PBE predicts that the (11-20) face of intermetallic RuIr (P-6m2) (9.6 Å thick) has a N(E) within ~0.2 eV of E_F of 1.414 states/eV per atom.
PBE gives the (1 1 0) face of intermetallic CoAl3 (P4/mmm) (7.8 Å thick) (remark: doubtful) a N(E) within ~0.2 eV of E_F of 0.743 states/eV per atom.
PBEsol predicts that a (10-10) film of SnCu (about 11 Å thick, with Bi for the outermost Sn) (remark: doubtful) has a N(E) within ~0.2 eV of E_F of 0.403 states/eV per atom.
r2SCAN predicts that a 2D form of PdTaNbSe6 (palladium tantalum niobium selenide) (Cm) (thickness 1 layer) has a N(E) within ~0.2 eV of E_F of 0.123 states/eV per atom.
PBE predicts that the (010) surface of LiZrNbCu (Pmm2) (6.5 Å film) has a N(E) within ~0.2 eV of E_F of 1.032 states/eV per atom.
r2SCAN gives a (11-20) film of CrNbC2 (about 7 Å thick (on the ordered crystal's own axes), with Zr for the outermost Cr) (remark: doubtful) a N(E) within ~0.2 eV of E_F of 0.487 states/eV per atom.
PBEsol gives the (010) surface of PtPdGe2 (Pmc21) (6.1 Å film) a N(E) within ~0.2 eV of E_F of 0.474 states/eV per atom.
PBEsol gives a (001) slab of intermetallic CoCu2 (thickness ~11 Å, Ag replacing the outermost Cu atoms) a N(E) within ~0.2 eV of E_F of 0.826 states/eV per atom, a spin polarisation in the vicinity of the Fermi level of -62.92 % and a highest spin moment of any atom of 1.728 μB.
vdW-DF-C09 gives hcp iridium a N(E) within ~0.2 eV of E_F of 1.167 states/eV per atom.
PBEsol predicts that CsFe2SiAs (I4mm) has a N(E) within ~0.2 eV of E_F of 0.843 states/eV per atom, a spin polarisation in the vicinity of the Fermi level of -67.17 % and a highest spin moment of any atom of 1.338 μB.
rev-vdW-DF2 gives the (1 1 0) face of TiNbSi4 (titanium niobium silicide) (F222) (6.3 Å thick) a N(E) within ~0.2 eV of E_F of 0.607 states/eV per atom.
r²SCAN+rVV10 predicts that a 2D form of niobium diselenide (R-3m) (4L) has a N(E) within ~0.2 eV of E_F of 0.564 states/eV per atom.